Calculated properties

formula  space group  case  theory  remark  result
BaSrZr2O6  Amm2  +3% biaxial strain in the (010) plane  PBEsol  -  E$_{strain}$ 22.52 meV atom⁻¹; average in-plane stress (tensile positive) 7.838 GPa
Si3GeSn2  Cm  -1.5% uniaxial strain along [001]  MACE-MPA-0 (machine-learned potential)  -  E$_{strain}$ 1.316 meV atom⁻¹; uniaxial stress (+ tensile, − compressive) -1.105 GPa
ordered GeS$_{0.5}$Te$_{0.5}$  Pm  -0.8% (001) biaxial strain  PET-OMat-S (machine-learned potential)  -  E$_{strain}$ 0.761 meV atom⁻¹; average in-plane stress (tensile positive) -0.601 GPa
MoS2  -  sheet, +0.8% biaxial strain in its plane  r²SCAN  -  E$_{strain}$ 1.784 meV atom⁻¹; average in-plane stress (tensile positive) 1.377 N/m
α-Ti  P63/mmc  -0.8% biaxial strain in the (0001) plane  EAM (force field)  -  E$_{strain}$ 1.228 meV atom⁻¹; average in-plane stress (tensile positive) -1.592 GPa
Sn$_7$Si$_5$  P3m1  uniaxial ε_[11$\bar{2}$0] = +2.4%, ε$_⊥$ = 0  PBEsol  -  E$_{strain}$ 3.962 meV atom⁻¹; uniaxial stress (+ tensile, − compressive) 1.817 GPa
wurtzite ZnS  P6$_3$mc  -1% (0001) biaxial strain  PBE  -  E$_{strain}$ 2.021 meV atom⁻¹; average in-plane stress (tensile positive) -1.477 GPa
HfZrTiGeO$_8$  I$\bar{4}$  +3% (001) biaxial strain  PET-OMAD-S (machine-learned potential)  -  E$_{strain}$ 25.73 meV atom⁻¹; average in-plane stress (tensile positive) 12.61 GPa
ordered Mg$_{0.25}$Zn$_{0.75}$S  P3m1  under uniaxial strain of -2.4% in the [0001] direction  PBEsol  -  E$_{strain}$ 3.979 meV atom⁻¹; uniaxial stress (+ tensile, − compressive) -2.543 GPa
HfO$_2$  Pbca  +2.4% (001) biaxial strain, out-of-plane dimension fixed  PBE  doubtful  E$_{strain}$ 20.11 meV atom⁻¹
MgZnSiO$_4$  Imma  +1.6% (001) biaxial strain, out-of-plane dimension fixed  rigid-ion Morse (force field)  -  E$_{strain}$ 5.431 meV atom⁻¹; average in-plane stress (tensile positive) 5.259 GPa
Pd$_5$PtGe$_3$  Amm2  +3% (001) biaxial strain  PET-OMAD-S (machine-learned potential)  -  E$_{strain}$ 11.36 meV atom⁻¹; average in-plane stress (tensile positive) 3.924 GPa
ordered GaP$_{0.75}$As$_{0.25}$  P$\bar{4}$m2  -2.4% (001) biaxial strain  GFN1-xTB (tight binding)  -  E$_{strain}$ 8.826 meV atom⁻¹; average in-plane stress (tensile positive) -2.658 GPa
wurtzite MgTe  -  -2% (11$\bar{2}$0) biaxial strain  PBEsol  -  E$_{strain}$ 3.899 meV atom⁻¹; average in-plane stress (tensile positive) -0.881 GPa
hexagonal V$_2$N  -  uniaxial ε_[11$\bar{2}$0] = +1%, ε$_⊥$ = 0  GFN1-xTB (tight binding)  -  E$_{strain}$ 1.154 meV atom⁻¹; uniaxial stress (+ tensile, − compressive) 2.226 GPa
rock-salt BaSe  Fm-3m  +2.4% biaxial strain in the (001) plane  r²SCAN  -  E$_{strain}$ 11.22 meV atom⁻¹; average in-plane stress (tensile positive) 2.005 GPa
Sr$_2$Hf$_7$O$_{16}$  R$\bar{3}$  -2.25% (0001) biaxial strain  PBE  -  E$_{strain}$ 14.66 meV atom⁻¹; average in-plane stress (tensile positive) -8.201 GPa
InGa$_2$As$_3$  P3m1  +1.6% (10$\bar{1}$0) biaxial strain, out-of-plane dimension fixed  PBEsol  -  E$_{strain}$ 5.435 meV atom⁻¹; average in-plane stress (tensile positive) 2.272 GPa
RuNiGe$_2$  Pmn2$_1$  -1% (010) biaxial strain  r²SCAN  -  E$_{strain}$ 2.373 meV atom⁻¹; average in-plane stress (tensile positive) -2.571 GPa
ordered Sn$_{0.5}$Si$_{0.5}$O$_2$  Cmmm  +2.4% (010) biaxial strain  RPBE  -  E$_{strain}$ 22.11 meV atom⁻¹; average in-plane stress (tensile positive) 13.17 GPa
Li$_2$TaNbO$_6$  R3  shear strain of +1.12% between the [11$\bar{2}$0] and [0001] directions  MACE-MPA-0 (machine-learned potential)  -  E$_{strain}$ 0.274 meV atom⁻¹; tangential stress 0.719 GPa
ordered Si$_{0.5}$Sn$_{0.5}$  Pmma  -0.75% (001) biaxial strain  GFN1-xTB (tight binding)  -  E$_{strain}$ 0.799 meV atom⁻¹; average in-plane stress (tensile positive) -0.549 GPa
Zn$_2$SiGeP$_4$  Pc  +3.6% (010) biaxial strain  r²SCAN  -  E$_{strain}$ 28.94 meV atom⁻¹; average in-plane stress (tensile positive) 6.264 GPa
Ni$_3$C  Pnma  under uniaxial strain of +3.6% in the [001] direction  PET-MAD-S 1.6 (machine-learned potential)  -  E$_{strain}$ 7.890 meV atom⁻¹; uniaxial stress (+ tensile, − compressive) 7.717 GPa
In$_2$Ga$_2$SSe$_3$  -  freestanding sheet, +1.2% in-plane biaxial strain  PBE  -  E$_{strain}$ 1.844 meV atom⁻¹; average in-plane stress (tensile positive) 0.865 N/m
HfSiO$_4$  Cmmm  +2.4% (001) biaxial strain  PET-MAD-S 1.6 (machine-learned potential)  -  E$_{strain}$ 17.03 meV atom⁻¹; average in-plane stress (tensile positive) 10.72 GPa
In2PAs  P3m1  +1% biaxial strain in the (0001) plane  LDA  -  E$_{strain}$ 2.081 meV atom⁻¹; average in-plane stress (tensile positive) 1.260 GPa
Y$_6$ScAlN$_8$  C2/m  under uniaxial strain of -3% in the [001] direction  PBEsol  -  E$_{strain}$ 10.48 meV atom⁻¹; uniaxial stress (+ tensile, − compressive) -8.469 GPa
Cs$_2$SnCdI$_6$  P4/m  -0.75% (100) biaxial strain  AM05  doubtful: it includes the strain energy of another functional's geometry  E$_{strain}$ -1.027 meV atom⁻¹
GaBiO$_4$  P3$_1$21  +1.5% (0001) biaxial strain  SevenNet-l3i5+D3(BJ) (machine-learned potential)  -  E$_{strain}$ 0.604 meV atom⁻¹; average in-plane stress (tensile positive) 0.413 GPa
Hf$_5$Nb$_3$C$_8$  P4/mmm  -0.75% (100) biaxial strain  PET-MAD-S 1.6 (machine-learned potential)  -  E$_{strain}$ 2.176 meV atom⁻¹; average in-plane stress (tensile positive) -3.940 GPa
Ca3MgF8  Cmmm  -3% biaxial strain in the (010) plane, other dimensions held  PET-MAD-S 1.6+D3(BJ) (machine-learned potential)  -  E$_{strain}$ 17.63 meV atom⁻¹; average in-plane stress (tensile positive) -8.052 GPa